First-principles data

Within r2SCAN+rVV10, the ligand transfer F* + SnCl4 → Cl* + SnFCl3, which hands Cl to a top In atom (originally bonded to 3 O and 3 F) on F-covered bixbyite In2O3(111) with 3.4 F atoms per nm² (1.78 nm² cell) is found to have a Bader charge on the reacting In atom in the transition state of 1.96 e, a Bader charge on the reacting F atom in the transition state of -0.76 e, a Bader charge on the reacting Sn atom in the transition state of 2.34 e and a Bader charge on the reacting Cl atom in the transition state of -0.59 e.